Computed values

the 180° domain wall on (010) in polar orthorhombic (Pca21) ZrO2, with the tetragonal pattern reversed and the polar layers in register, which is locally Pbca, at +2% biaxial strain across the polar axis
functional: DFT (PBEsol)
remark: not checked against measurements
domain-wall energy: 25 mJ/m²
barrier to translate the whole wall by one step with each O remaining in its original cation tetrahedron: 528.6 mJ/m²
polarization discontinuity across the wall, O retained in its cation tetrahedron: 93.1 μC/cm²

surface reaction BH₃(ads) + Cl(ads) → BH₂(ads) + HCl(ads) on Mo(110) bearing 5.3 preadsorbed Cl per nm², 1.12 nm² of surface per periodic cell
functional: optB88-vdW//rev-vdW-DF2
remark: not checked against measurements; the layer rearranges into a higher form than its reference, and a lower one may exist; an adsorbed state may be short-lived
ΔE_rxn (species adsorbed separately): 1.60 eV

corundum (aluminum(III) oxide), Co interstitial, most favourable atomic arrangement for each defect charge
functional: DFT (r2SCAN)
remark: not checked against measurements
triple donor level (+3/+2) above Ev: 1.85 eV
pressure coefficient of ε(+3/+2) − EV: -3 meV/GPa
pressure coefficient of the depth of the (+3/+2) charge transition level below the conduction band edge: 53 meV/GPa

gas-phase dissociation Zr(SMe)4 → Zr(SMe)3 + SMe
functional: PBE0-D3(BJ)//ωB97X-D3(BJ)
remark: not checked against measurements
energy required to break the bond at T = 0 K: 3.62 eV

OH-terminated α-quartz SiO₂(0001) (9.7 geminal silanols/nm²), etch step (*O)2Si(OH)2 + HF(g) + HF(g) → (*O)2SiF(OH) + HF(g) + H2O(g) (HF replacing OH, with a second HF as the proton's relay), simulation cell with a 1.44 nm² cross-section parallel to the surface
functional: HSE06-D3(BJ)//r2SCAN+rVV10
remark: not checked against measurements
total binding energy of the two co-adsorbed molecules before reaction (negative if bound): -0.89 eV
E_rxn, isolated reactants to isolated products: -0.07 eV
reaction energy with products still adsorbed, relative to the separated reactants: -1.21 eV
desorption energy (E_des) of both product molecules: 1.14 eV

the gas-phase dissociative ionization e⁻ + Y(MeCp)2 → Y(MeCp)⁺ + MeCp + 2 e⁻
functional: PBE0-D3(BJ)//ωB97X-D3(BJ)
remark: not checked against measurements
minimum energy thermochemically required for the reaction at 0 K: 9.40 eV

single gas-phase pair of neutral K and Au atoms, lowest state found, head-on (180° c.m. scattering), c.m. energies
functional: scalar-relativistic Hartree-Fock
remark: not checked against measurements
minimum approach distance at an energy of 1000 eV: 0.628 Å
minimum approach distance at an energy of 3000 eV: 0.442 Å

a-TiO₂ slab with 4.1 surface OH per nm², MoO2Cl2 adsorbed on a full inhibitor layer of trimethoxy(propyl)silane (bound by Si(nPr)(OMe)3 + H* → SiC5H13O2* + CH4O; 2.0 per nm²), less one molecule per cell,, cell footprint 1.46 nm²
functional: rev-vdW-DF2//r2SCAN+rVV10
remark: not checked against measurements; one patch of a glass that a learned potential made
E_ads of the molecule (negative = bound): -0.96 eV